First-principles data

With ωB97M-V//r2SCAN+rVV10, we obtain for the etch step (*NH)3SiF + HF(g) + HF(g) → (*NH)2SiF2 + *NH2 + HF(g) (HF breaking the Si-N back bond, with a second HF as the proton's relay; NH in place of three of the site's O neighbours) on α-cristobalite SiO2(101) with 4.9 single silanols per nm² (1.63 nm² cell) (remark: r2SCAN+rVV10 missed its lab check on barriers; a better way to the gas may need less; a higher saddle may lie on the way; the saddle covers only a later part of the step) an overall barrier (largest rise from any state to a later one, desorption included) of 0.48 eV.